First-principles data

We ran RPBE-D3//r²SCAN+rVV10 on MoO₂Cl₂ on Ge(100)-(2×1) with each dimer atom capped by a single H (molecular adsorbate, areal density 0.78 nm⁻²) (remark: not checked against measurements; at best metastable, as a reacted form is lower in r2SCAN+rVV10) and found that its E_ads (negative for stable adsorption) is -0.50 eV.